Q: What does r²SCAN+rVV10 give for Lu,Nb co-doped antipolar orthorhombic Pbca HfO₂ with 3.12% Lu and 3.12% Nb on the cation sites (fully relaxed, single Hf₃₀LuNbO₆₄ SQS) (remark: not checked against measurements)?
A: The smallest of the three pseudocubic lattice parameters is 4.993 Å, the pseudocubic lattice parameter bpc, with apc ≤ bpc ≤ cpc is 5.050 Å and the length of the longest pseudocubic cell edge is 5.221 Å.

Q: What does HSE06 on r²SCAN+rVV10 geometries give for perovskite-phase BaSnO₃ (biaxially strained (001) film, ε = -1%, space group P4/mmm) (remark: not checked against measurements; functionals give different space groups)?
A: The computed Eg is 2.81 eV.

Task: estimate the r²SCAN-D4//PBE0-D3(BJ) result for the gas-phase reaction InCl3(OMe2) → InCl3 + Me2O (remark: this method missed its lab check).
Answer: reaction enthalpy for bond cleavage at 298 K 97.1 kJ/mol

Q: What does r²SCAN+rVV10 give for a Sc dopant on an In site in zinc-blende InP?
A: The scandium Bader net charge at a total defect charge of 0 is 1.73 e.

Task: estimate the ωB97M-V//ωB97X-D3(BJ) result for the gas-phase dissociative electron attachment e⁻ + AsCl2(SH) → AsCl2 + SH⁻ (remark: not checked against measurements).
Answer: Eth (thermochemical, 0 K) 0.20 eV

Q: What does r²SCAN+rVV10 give for tetragonal (P42/nmc) ZrO₂:Al with Al at a cation-site fraction of 6.25% and compensating V_O at an O-site fraction of 1.56% (epitaxially strained to the (001) plane of the polar phase at +1% biaxial strain, in its own lowest-energy orientation, single Zr₃₀Al₂O₆₃ SQS) (remark: the tetragonal cell is distorted, and is tetragonal only on average)?
A: The mass density is 5.785 g/cm^3 and the effective frequency of the polar lattice vibrations is 263 cm^-1.

Task: estimate the r2SCAN result for an O atom (bonded to 1 In, 1 Ga and 1 Zn; 3.26 Å from the defect) at interstitial H (charge -1; as H on metal; nearest metals Zn at 1.8 Å, In at 1.9 Å, Ga at 2.9 Å, Zn at 3.1 Å and In at 3.1 Å) in amorphous In-Ga-Zn oxide (In:Ga:Zn = 3:2:1) (remark: not checked against measurements; a learned potential made the glass; usually not the lowest form at this charge; without the cell's charged background, about 0.2 eV higher per unit of positive charge; with the core hole its sign may differ).
Answer: O 1s binding energy shift without final-state effects, relative to the O average in the defect-free film -0.19 eV and initial-state chemical shift of the O 1s XPS binding energy from the same atom's defect-free value -0.01 eV

Task: estimate the ωB97X-D3(BJ) result for gaseous InMe(NHtBu) (name: (tert-butylamido)(methyl)indium).
Answer: r(In-C) (center to ligand) 2.182 Å, In–N interatomic distance 2.035 Å and θ_C-In-N 122 degrees

Task: estimate the transition-state theory on HSE06-D3(BJ)//r²SCAN+rVV10 result for the reaction O-[C3H9Si]* + MoO2Cl2 → O-MoOCl2(O[C3H9Si])* at a full inhibitor layer of (dimethylamino)trimethylsilane (bound by SiMe3(NMe2) + H* → SiC3H9* + C2H7N; 2.7 per nm²) on a-MoO₃ with 4.1 OH/nm² (Mo native oxide model) (supercell area 1.46 nm², p_gas = 10 Pa) (remark: not checked against measurements; from a constrained structure, not a true saddle; one patch of a glass that a learned potential made; the product can fall back, so it assumes a further step that takes 1 s; with estimated vibrations).
Answer: log10(net TOF / s⁻¹) at 250 °C, without competing reactions -11.3, log10(net TOF / s⁻¹) at 400 °C, without competing reactions -11.9 and log10(net TOF / s⁻¹) at 550 °C, without competing reactions -12.3

Q: What does RPBE//r²SCAN+rVV10 give for the reaction AlCl* + 2 F* → AlF2Cl(g) at the added Al atom (originally bonded to 5 F) on defective α-AlF₃(01-12) surface with one AlF₃ added as an ad-unit (lateral cell area of 1.92 nm²) (remark: not checked against measurements)?
A: The energy change on desorption of the etch product is 1.71 eV.

Task: estimate the transition-state theory on rev-vdW-DF2//r²SCAN+rVV10 result for the reaction O-H* + SiMe3Cl → O-SiMe2Cl* + CH4 (first ligand exchange) on amorphous SiO₂ with 4.1×10¹⁴ OH/cm² (1.45 nm² slab cell) (remark: r2SCAN+rVV10 missed its lab check on barriers; one patch of a glass that a learned potential made).
Answer: log10 k (s⁻¹) for barrier crossing from the adsorbed state, 300 °C -5.3 and log10 k (s⁻¹) for barrier crossing from the adsorbed state, 400 °C -2.8

Task: estimate the LAK on r²SCAN geometries result for a Zn atom (neighbours O at 1.96, 1.96, 1.98 and 2.08 Å; nearest metal In at 2.88 Å; 2.36 Å from the defect) at interstitial H (charge +1; as a hydroxyl; nearest metals Zn at 2.3 Å, Zn at 2.4 Å, In at 2.6 Å, In at 2.6 Å and In at 2.8 Å) in amorphous In-Ga-Zn-O (In:Ga:Zn = 3:1:2) (remark: such values missed their lab check; a learned potential made the glass).
Answer: ⁶⁷Zn quadrupolar coupling constant C_Q -20.3 MHz and quadrupolar asymmetry parameter ηQ 0.68

Q: What does PBE0-D3(BJ)//ωB97X-D3(BJ) give for the gas-phase dissociation IrCp(CO)(PF3) → IrCp(PF3) + CO (remark: not checked against measurements; a ground state's spin is unsure)?
A: The BDE at 0 K is 3.21 eV.

Q: What does optB88-vdW//rev-vdW-DF2 give for the reaction AlH(CH3)2Cl* → AlH(CH3)2* + Cl* on Al/Rh-terminated RhAl(110) (remark: the same calculation in rev-vdW-DF2 missed its lab check; a bond is so stretched that an adsorbate may be little more than its pieces; the barrier may be far too high, as the path may not begin at the reactant's lowest pose; only an estimate, as no saddle converged)?
A: The reaction barrier measured from the adsorbed reactant is 0.29 eV.

Q: What does ωB97M-V//r²SCAN+rVV10 give for the reaction O-H* + HfCp(NMe2)3 → O-Hf(C5H5)(NMe2)2* + HNMe2 (HfCp(NMe2)3 = (cyclopentadienyl)tris(dimethylamido)hafnium) at a full inhibitor layer of CF3COOH (bound by CF3COOH + OH* → C2O2F3* + H2O; 4.2 per nm²) on amorphous HfO₂ with 6.7 OH per 100 Å² of surface (lateral cell area: 1.19 nm²) (remark: not checked against measurements; a surface atom is drawn up, over an unknown barrier; one patch of a glass that a learned potential made)?
A: The energy change of reaction from isolated reactants to adsorbed products is -0.62 eV and the reaction energy including product desorption, relative to the separated reactants is 0.04 eV.

Q: What does r2SCAN give for an In atom (bonded to 5 O; 3.95 Å from the defect) at interstitial H (charge -1; as a hydroxyl; nearest metals Ga at 2.5 Å, Ga at 2.6 Å, Zn at 2.6 Å, In at 2.8 Å and Ga at 2.8 Å) in amorphous In-Ga-Zn-O (In:Ga:Zn = 1:2:1) (remark: not checked against measurements; a learned potential made the glass; it may ionize in a larger cell; metals trap two of the electrons, and in HSE06 such forms are almost never as stable as charge +1; without the cell's charged background, about 0.2 eV higher per unit of positive charge; with the core hole its sign may differ)?
A: The In 1s binding energy shift without final-state effects, relative to the In average in the defect-free film is 0.04 eV and the initial-state chemical shift of the In 1s XPS binding energy from the same atom's defect-free value is 0.01 eV.

Q: What does scalar-relativistic r²SCAN give for an isolated pair of neutral Ga and Mo atoms (lowest electronic state found, positive if the Mo end is positive)?
A: The electric dipole moment μ(r = 1.3 Å) is 2.73 D, the electric dipole moment μ(r = 1.4 Å) is 2.92 D, the electric dipole moment μ(r = 1.5 Å) is 2.87 D, the electric dipole moment μ(r = 1.6 Å) is 2.76 D, the electric dipole moment μ(r = 1.8 Å) is 2.65 D and the electric dipole moment μ(r = 2 Å) is 0.89 D.

Task: estimate the ωB97M-V//ωB97X-D3(BJ) result for the abstraction reaction SiBr₄ + H → SiBr₃ + HBr in the gas phase.
Answer: Eckart transmission coefficient for the highest-energy transition state at 100 °C 1.2, Eckart transmission coefficient for the highest-energy transition state at 200 °C 1.1, Eckart transmission coefficient for the highest-energy transition state at 300 °C 1.1 and Eckart transmission coefficient for the highest-energy transition state at 400 °C 1.1

Task: estimate the scalar-relativistic r²SCAN result for a free pair of neutral arsenic and iodine atoms (lowest-energy electronic state found).
Answer: energy of the next electron configuration found above the lowest at 0.7 Å separation 0.49 eV

Q: What does r²SCAN-D4/SMD//B3LYP-D4 with no outer waters give for the aqueous conversion of [MoO2(C3H2O4)(OH)(H2O)]⁻ (distorted octahedral, singlet, ligand bound by 2 carboxyl O) to [MoO2(C3H2O4)(OH)]⁻ (trigonal bipyramidal, singlet, ligand bound by 2 carboxyl O) (balanced by liquid water; ligand, in any protonation state: malonate) (remark: not checked against measurements)?
A: The standard-state Gibbs free energy change (25 °C) is 3.6 kJ/mol.

Task: estimate the transition-state theory on CCSD(T)//PBE0-D3(BJ) with Lindemann falloff result for the gas-phase reaction Al(N(CH3)2)2(dmap) → Al(CH3N(CH3)CH2CH(CH2)O)(N(CH3)2) + HN(CH3)2 (dmap: 1-dimethylamino-2-propoxide) (remark: the same calculation in ωB97M-V missed its lab check on main-group rates).
Answer: log10(k/s⁻¹) at 300 °C and 100 Pa N₂ -7.7

Q: What does r²SCAN + T-matrix and Boltzmann transport give for the Si interstitial in zinc-blende BP (N_defect = 1e20 cm^-3, charge state +2, free-carrier scattering omitted) (remark: this method missed its lab check on dopants that give free carriers)?
A: The κL (300 K, massless defect, IFC perturbation only) is 233 W/(m·K).

Q: What does harmonic transition-state theory on optB88-vdW//rev-vdW-DF2 give for the reaction Si2H6* + Cl* → SiH3SiH2* + HCl* on Si-terminated TaSi2(10-12) (remark: the same calculation in rev-vdW-DF2 missed its lab check on barriers; an adsorbate has partly split; a lower path, on which other bonds change too, may exist)?
A: The log10 of the forward reaction rate per site in s⁻¹ at unit coverages and 200 °C is -6.2, the log10 of the forward reaction rate per site in s⁻¹ at unit coverages and 300 °C is -2.5 and the log10 of the forward reaction rate per site in s⁻¹ at unit coverages and 400 °C is 0.1.

Q: What does r²SCAN + Boltzmann transport give for L12 LaSn3 [Pm-3m] (remark: this method missed its lab check; the lattice has imaginary phonons at 295 K in one or more functionals)?
A: The phonon-limited electron mean free path at 295 K, calculated as ρλ divided by the phonon-limited resistivity is 3.55 nm and the current-weighted average mean free path of electrons at 295 K is 3.96 nm.